{"formula": "FrIF4", "sg": "#140", "xc": "DFT (r2SCAN)", "energy offset between the first and second valence bands [eV]": 0.00}
{"formula": "Tc2HgSrO8", "sg": "#164", "xc": "r2SCAN+rVV10", "energy offset between the first and second valence bands [eV]": 1.88}
{"formula": "CdTbFrSe3", "sg": "#63", "xc": "r2SCAN+rVV10", "energy offset between the first and second valence bands [eV]": 0.00}
{"formula": "Ga2O3", "sg": "#148", "xc": "DFT (r2SCAN)", "energy offset between the first and second valence bands [eV]": 0.02}
{"formula": "SrPo", "sg": "#225", "xc": "r2SCAN+rVV10", "energy offset between the first and second valence bands [eV]": 0.00}
{"formula": "NbSb3P6O24", "sg": "#146", "xc": "DFT (r2SCAN)", "energy offset between the first and second valence bands [eV]": 1.59}
{"formula": "C9H16B9NO", "sg": "#2", "xc": "r2SCAN+rVV10", "energy offset between the first and second valence bands [eV]": 0.00}
{"formula": "FeGeSe", "sg": "#14", "xc": "DFT (r2SCAN)", "energy offset between the first and second valence bands [eV]": 0.00}
{"formula": "Er2ZnS2O14Te2", "sg": "#2", "xc": "DFT (r2SCAN)", "energy offset between the first and second valence bands [eV]": 0.37}
{"formula": "PtNaF5", "sg": "#15", "xc": "DFT (r2SCAN)", "energy offset between the first and second valence bands [eV]": 0.00}
{"formula": "Ac(OH)2I", "sg": "P21/m", "xc": "r2SCAN+rVV10", "energy offset between the first and second valence bands [eV]": 0.00}
{"formula": "C2H3F2NO", "sg": "#14", "xc": "r2SCAN+rVV10", "energy offset between the first and second valence bands [eV]": 0.00}
{"formula": "C13H16N6O", "sg": "P-1", "xc": "r2SCAN+rVV10", "energy offset between the first and second valence bands [eV]": 0.08}
{"formula": "RbIO3", "sg": "R3m", "xc": "DFT (r2SCAN)", "energy offset between the first and second valence bands [eV]": 0.59}
{"formula": "TlBCl4", "sg": "#114", "xc": "r2SCAN+rVV10", "energy offset between the first and second valence bands [eV]": 0.00}
{"formula": "C30H34", "sg": "#2", "xc": "r2SCAN+rVV10", "energy offset between the first and second valence bands [eV]": 1.46}